Simulation summary

| Compound | Symmetry | System | Functional | ΔE_Q(¹⁹⁷Au) [mm/s] |
|---|---|---|---|---|
| trigonal Ba2La2Cu5Au | P-3m1, trigonal | element: Au | r2SCAN meta-GGA | 2.88 |